Crystal & Case & Theory & E$_{ZPE}$ [eV] \\
\hline
gaseous Mo(tBu)Cl5⁺ & doublet, rearranged, cation of: (tert-butyl)pentachloromolybdenum & ωB97X-D3(BJ) & 3.546 \\
gaseous Ir(SiH3)(CO)2 & name: dicarbonyl(silyl)iridium & ωB97X-D3(BJ) & 1.152 \\